Simulation summary

At the PBEsol on r2SCAN geometries level, interstitial N (0.3 Å outside the electrode's outer plane; nearest its centre are N at 0.0 Å, Ti at 2.0 Å and Ti at 2.1 Å) in a stack of amorphous HfO₂ capacitor with Ti₃AlC(001) electrodes (remark: atoms' shifts narrowly missed their lab check; one small model of the interface; the stack's own moments are left out) shows an initial-state Ti 2p XPS shift produced by the defect at a single atomic site 3.7 Å from its center of -0.05 eV and a mean initial-state Ti 2p core-level shift (CLS) in binding energy due to the defect for 3 atoms at 3.8 Å from its centre of -0.05 eV.